Calculated properties

NbPd2 in Immm, No. 71 | WC | density of states within about 0.2 eV of the Fermi energy 0.627 states/eV per atom | mean Fermi velocity ⟨v_F⟩ 5.396 10⁵ m/s
In2GaN2As in P3m1, No. 156, +1.5% shear strain between [1-100] and [11-20] | DFT-PBEsol | density of states within about 0.2 eV of the Fermi energy 0.093 states/eV per atom | elastic strain energy 0.652 meV atom⁻¹ | shear stress component 0.773 GPa
Nb4CN2 in I-4m2, No. 119 | HSEsol | density of states within about 0.2 eV of the Fermi energy 0.356 states/eV per atom
Ti3Co2Cu in P4/mmm, No. 123 | DFT (LDA) | density of states within about 0.2 eV of the Fermi energy 1.253 states/eV per atom | largest local magnetic moment (spin contribution) 0.000 Bohr magnetons
ZrTiZn in P4/mmm, No. 123 | DFT-HSE06 | density of states within about 0.2 eV of the Fermi energy 0.698 states/eV per atom | Hill shear modulus 56.33 GPa | aggregate Young's modulus Y (VRH) 144.5 GPa | elastic stiffness constant C11 178.9 GPa | elastic stiffness constant C12 56.79 GPa | elastic stiffness constant C13 96.05 GPa
Nb3Au2 in I4/mmm, No. 139, +1.5% uniaxial strain along [100] | OFR2 | density of states within about 0.2 eV of the Fermi energy 0.674 states/eV per atom | elastic strain energy 1.644 meV atom⁻¹ | uniaxial tensile stress (negative in compression) 1.922 GPa
ZnGa in R-3m, No. 166 | DFT-PBEsol | density of states within about 0.2 eV of the Fermi energy 0.272 states/eV per atom | mean Fermi velocity ⟨v_F⟩ 14.93 10⁵ m/s | direction-averaged Drude plasma frequency 10.64 eV | in-plane Drude plasma frequency 11.54 eV | c-axis unscreened plasma energy 8.571 eV | bulk resistivity × MFP, directional mean 7.031 10⁻¹⁶ Ω m²
MgCu2Ga in P4/mmm, No. 123, +2.4% shear strain between [100] and [001] | r²SCAN-L | density of states within about 0.2 eV of the Fermi energy 0.276 states/eV per atom | mean Fermi velocity ⟨v_F⟩ 10.63 10⁵ m/s | elastic strain energy 1.709 meV atom⁻¹ | shear stress component 1.422 GPa
Ta2MoRh in P4/mmm, No. 123 | DFT-PBEsol | density of states within about 0.2 eV of the Fermi energy 0.682 states/eV per atom | mean Fermi velocity ⟨v_F⟩ 4.288 10⁵ m/s | Hill shear modulus 88.11 GPa | aggregate Young's modulus Y (VRH) 236.7 GPa | elastic stiffness constant C11 374.9 GPa | elastic stiffness constant C12 208.1 GPa
CaCuPtSi2 in I-4m2, No. 119 | HSEsol | density of states within about 0.2 eV of the Fermi energy 0.347 states/eV per atom
Cu5InSb in P4/mmm, No. 123 | BEEF-vdW | density of states within about 0.2 eV of the Fermi energy 0.349 states/eV per atom
Sc2ZrN3 in Immm, No. 71 | r²SCAN+rVV10 | density of states within about 0.2 eV of the Fermi energy 0.182 states/eV per atom